Pt5Mn (Cmmm, no. 65), under biaxial strain of +1% in the (010) plane; r²SCAN+rVV10; total magnetic moment per atom 0.87 μ_B/atom
Ti6Al3C2N (Cm), -2.4% biaxial strain in the (010) plane; MACE-MPA-0 (machine-learned potential); V/N 13.2 Å³/atom
Zr3MgN (Pm-3m, no. 221), cell parameters taken from MgTi3N; N12; density of states within about 0.2 eV of the Fermi energy 0.342 states/eV per atom; intraband plasma frequency ωp (isotropic average) 4.412 eV; product of resistivity and electron mean free path, averaged over directions 14.24 10⁻¹⁶ Ω m²
D019 Fe3Sn (P63/mmc), +2.4% biaxial strain in the (0001) plane, other dimensions held; MACE-MPA-0 (machine-learned potential); lowest zone-center optical phonon frequency (negative if imaginary) 69.02 cm-1
In2Tl3I5 (C2/m, no. 12); DFT-HSE06; cell length a 16.60 Å; unit-cell edge length b 5.006 Å; lattice constant c 12.26 Å; crystal density 5.532 g cm⁻³; nearest-neighbor distance averaged over all atoms 3.531 Å; conventional unit cell angle β 119.5 degrees
SnCa4Te5 (I4/mmm, no. 139); DFT-r2SCAN; cell length a 4.511 Å; lattice constant c 32.01 Å; crystal density 4.677 g cm⁻³; nearest-neighbor distance averaged over all atoms 3.189 Å
ThCs2Br5I (I4mm, no. 107); HISS; calculated band gap Eg 5.09 eV
Zr4Sn3HfN2 (Fmmm, no. 69); MACE-MPA-0 (machine-learned potential) (remark: without LO-TO splitting); top zone-centre optical mode 653 cm-1
PtHfSe3Te (P3m1, no. 156), +1.5% biaxial strain in (0001), no Poisson relaxation; HSEsol; calculated direct band gap 1.162 eV
SnIrTe4 (C2/m, no. 12); DFT-HSE06; density of states within about 0.2 eV of the Fermi energy 0.355 states/eV per atom
γ′-Ni3Al (Pm-3m), +2% uniaxial strain along [001], other dimensions held; vdW-DF2; lowest zone-center optical phonon frequency (negative if imaginary) 161.5 cm-1
AuIr2Cr3Zr6 (Cmmm, no. 65); SevenNet-0 (machine-learned potential); shear modulus (VRH average) 49.17 GPa; isotropic Young's modulus in the Voigt–Reuss–Hill (VRH) scheme 136.0 GPa; ν (Hill average) 0.383; speed of sound (longitudinal, polycrystalline) 5.088 km s⁻¹; vt (polycrystal) 2.217 km s⁻¹; elastic-constant Debye temperature TD 285.7 K
ordered CuSn0.5Ge0.5O3 (Pmm2, no. 25); r²SCAN+D3(BJ) (remark: not the ground state); highest zone-center phonon frequency of the computed cell 794.9 cm-1; max. atomic spin moment ms 0.703 μB
PbLu2Br2 (R-3m, no. 166); HSE06+D3(BJ); calculated band gap Eg 0.24 eV
ordered Ba0.5Sr0.5Zn2 (P6/mmm, no. 191); DFT-PBEsol; density of states within about 0.2 eV of the Fermi energy 0.787 states/eV per atom; shear modulus (VRH average) 9.93 GPa; isotropic Young's modulus in the Voigt–Reuss–Hill (VRH) scheme 27.33 GPa; C11 63.79 GPa; C12 32.71 GPa; C13 27.44 GPa
HfLi2K2Te4 (C222, no. 21); DFT-PBEsol (remark: without LO-TO splitting); top zone-centre optical mode 375 cm-1
TlLaK2I6 (R3, no. 146); PET-OMAD-S (machine-learned potential) (remark: without LO-TO splitting); top zone-centre optical mode 112 cm-1
LuYCsF7 (Amm2, no. 38); SevenNet-0 (machine-learned potential); bulk modulus K 65 GPa
lanthanum disilicide (LaSi2) (P63mc, no. 186); optB88-vdW; density of states within about 0.2 eV of the Fermi energy 0.592 states/eV per atom
LiNbO3-type MgTiO3 (R3c), -1% biaxial strain in the (10-10) plane; DD-r²SCANH; calculated band gap Eg 5.83 eV [experiment: unstrained MgTiO3 (R-3): band gap 3.7 eV (298 K)]
AuAg2In (I4/mmm); HISS; density of states within about 0.2 eV of the Fermi energy 0.246 states/eV per atom; avg. Fermi velocity vF 14.22 10⁵ m/s
epsilon-indium monoselenide (P-6m2, no. 187), ε_[0001] = -2%, uniaxial; rev-vdW-DF2; lowest zone-center optical phonon frequency (negative if imaginary) 21.10 cm-1
MnRb2Cl5Br (I4mm, no. 107); DFT-PBEsol (remark: without LO-TO splitting); top zone-centre optical mode 341 cm-1
ordered Si0.5Ge0.5 (Imm2, no. 44); DFT-r2SCAN; enthalpy of formation 0.01 eV per atom
Nb2Mg3O8 (C2/m, no. 12), ε_[001] = -4.5%, uniaxial; MACE-MPA-0 (machine-learned potential) (remark: without LO-TO splitting); top zone-centre optical mode 809 cm-1
Pt2Mo-type VNi2 (Immm); DFT-r2SCAN; lowest zone-center optical phonon frequency (negative if imaginary) 188.4 cm-1
InCaSr2O (P4/mmm, no. 123); LAK; enthalpy of formation -1.49 eV per atom
Tl3FBr2 (Immm, no. 71); DFT (LDA); enthalpy of formation -1.15 eV per atom
RhZr2Mg (P4mm, no. 99); DFT-r2SCAN; cell length a 3.252 Å; lattice constant c 7.439 Å; crystal density 6.535 g cm⁻³; nearest-neighbor distance averaged over all atoms 2.851 Å; shortest Rh–neighbor distance in the first coordination shell 2.748 Å; largest Rh–ligand distance in the first coordination shell 2.789 Å
gallium nitride (GaN), +2% biaxial strain in (10-10), no Poisson relaxation; DFT-PBEsol; lowest zone-center optical phonon frequency (negative if imaginary) 136.6 cm-1; average high-frequency dielectric constant 6.131; mean long-wavelength refractive index 2.476 [experiment: unstrained GaN (P63mc): electronic permittivity 5.5; unstrained GaN (wurtzite, P63mc): refractive index 2.33 (visible range)]
NiYB2 (Amm2, no. 38); DFT-HSE06; V/N 13.6 Å³/atom
HgAu2SiS3Te (Cm, no. 8), +2.25% biaxial strain in (001), no Poisson relaxation; B3PW91; E_strained − E_unstrained 3.042 meV per atom; mean in-plane stress (negative in compression) 0.859 GPa